DFT results

r²SCAN on HSE06 geometries run on diamond-cubic germanium [Fd-3m, #227], substitutional P impurity paired with a substitutional Bi impurity, at the measured lattice, charge +1, spin 1/2, about Cs symmetry, nucleus: Ge with 3 Ge at 2.43 Å and 1 Bi at 2.70 Å, 4.48 Å from the atom with the most spin (remark: this charge is never the stable one; rough, as it's sensitive to the k-mesh; the isotropic part lacks core polarization) finished: isotropic ⁷³Ge hyperfine coupling a = -3.44 MHz, axial ⁷³Ge hyperfine coupling b (A∥ = a + 2b) = -3.45 MHz
hybrid DFT (HSE06) run on C-type yttrium(III) oxide, O-site N paired with Y-site Ge, charge +3, spin 1/2, on the Y site with 6 O at a mean 2.28 Å, about C1 symmetry, nucleus: Ge with 4 O at 1.85 to 1.94 Å and 1 N at 1.90 Å, part of the defect, 1.9 Å from the atom with the most spin (remark: the isotropic part lacks core polarization) finished: isotropic ⁷³Ge hyperfine coupling a = 22.5 MHz, axial ⁷³Ge hyperfine coupling b (A∥ = a + 2b) = 0.52 MHz
DD-PBE0 on HSE06 geometries run on rutile GeO2 [P42/mnm], N on O's site next to a vacancy of O, charge 0, spin 1/2, about C2v symmetry, nucleus: Ge with 1 N at 1.88 Å and 5 O at 1.90 to 1.98 Å, 6.25 Å from the atom with the most spin (remark: this charge is never the stable one; the isotropic part lacks core polarization) finished: isotropic ⁷³Ge hyperfine coupling a = -61.8 MHz, axial ⁷³Ge hyperfine coupling b (A∥ = a + 2b) = -1.52 MHz
DD-PBE0 on HSE06 geometries run on zinc-blende GeSi [F-43m, #216], Si-site Se, an ordered alloy, charge +1, spin 1/2, about Td symmetry, nucleus: Ge with 3 Si at 2.38 to 2.39 Å and 1 Se at 2.60 Å, with the most spin, mean of 4 alike (remark: the isotropic part lacks core polarization) finished: isotropic ⁷³Ge hyperfine coupling a = -11.7 MHz, axial ⁷³Ge hyperfine coupling b (A∥ = a + 2b) = -5.97 MHz